{"compound": "orthorhombic perovskite lanthanum scandate", "system": "(001)-oriented surface, 5.6 Å thick layer", "method": "GGA-PBEsol", "mean distance to the nearest neighbour [Å]": 2.088, "distance between the film's outermost nuclei [Å]": 4.560, "shortest distance between two atoms [Å]": 1.975}
{"compound": "wurtzite gallium arsenide", "system": "(11-20)-oriented surface, 12.0 Å thick layer", "expt.": "GaAs (cubic, F-43m): electron affinity = 4.07 eV", "method": "r²SCAN", "electron affinity [eV]": 3.80}
{"compound": "ordered Sn0.5Ge0.25Si0.25", "space_group": "C2/m", "system": "(110)-oriented surface, H-capped slab of thickness 18.3 Å", "method": "RPBE+D3", "ionization potential [eV]": 4.46}
{"compound": "NaMgBO3", "space_group": "C2/c", "system": "Ge substituting for B, 25% Ge", "method": "PBE+D3(BJ)", "net spin moment of the cell [μB]": 1, "largest spin moment on one atom [μB]": 0.532}
{"compound": "Cu3Au-type Pt3Sc", "method": "AM05", "calculated band gap [eV]": 0.00}
{"compound": "ordered Sc0.75Ga0.25N", "space_group": "I4/mmm", "method": "LDA", "remark": "doubtful: it includes the strain energy of another functional's geometry", "formation energy [eV per atom]": -1.82}
{"compound": "intermetallic Cu2Al3", "space_group": "I4/mmm", "system": "germanium substituting for aluminum (GeAl) (next to 8 Al and 4 Cu), 1/15 substitution", "method": "r²SCAN", "lattice constant a [Å]": 2.741, "lattice constant c [Å]": 18.40, "mean distance from the doped site to its 12 nearest neighbours [Å]": 2.788, "change in volume per atom [%]": 0.491}
{"compound": "InBiBr6", "system": "sheet", "method": "LAK", "electron affinity [eV]": 3.81}
{"compound": "ordered Sc0.5Ga0.25Al0.25N", "space_group": "P4/mmm", "system": "(110)-oriented surface, 10.8 Å thick layer", "method": "SCAN", "electron affinity [eV]": 3.17}
{"compound": "Sr2CaF6", "space_group": "P-3m1", "system": "(11-20) surface, 5.9 Å film", "method": "LDA", "mean distance to the nearest neighbour [Å]": 2.322, "distance between the film's outermost nuclei [Å]": 3.966, "shortest distance between two atoms [Å]": 2.219}
{"compound": "silver copper oxide AgCuO", "space_group": "P4_322", "system": "(100)-oriented surface, 13.2 Å thick layer", "method": "HSEsol", "electron affinity [eV]": 5.52}
{"compound": "indium gallium oxide InGaO3", "space_group": "R32", "expt.": "InGaO3 (β-Ga2O3 type, C2/m): band gap = 3.3 eV (approximate)", "method": "GW (G0W0 from PBEsol)", "calculated band gap [eV]": 3.04}
{"compound": "ordered Mg0.25Cd0.25Zn0.5S", "space_group": "R3m", "system": "aluminum substituting for zinc (AlZn) (site 1 of 2), 1/8 substitution", "method": "GGA-PBEsol", "lattice constant a [Å]": 3.942, "lattice constant c [Å]": 38.65, "mean distance from the doped site to its 4 nearest neighbours [Å]": 2.319, "change in volume per atom [%]": 1.302}
{"compound": "AuGaO3", "space_group": "Cc", "system": "(010) surface, 18.8 Å film", "method": "PBE+D3(BJ)", "remark": "doubtful: it includes the strain energy of another functional's geometry", "surface energy [J/m²]": 0.80}
{"compound": "Ga2AlSb3", "space_group": "C2221", "system": "Mg substituting for Ga (site 1 of 2), 6.25% Mg", "method": "r²SCAN", "lattice constant a [Å]": 6.163, "lattice constant b [Å]": 18.47, "lattice constant c [Å]": 6.158, "mean distance from the doped site to its 4 nearest neighbours [Å]": 2.757, "change in volume per atom [%]": 0.513}
{"compound": "thortveitite-type cadmium pyroarsenate", "system": "(110)-oriented surface, 10.9 Å thick layer", "method": "HSE06@PBE", "ionization potential [eV]": 8.57}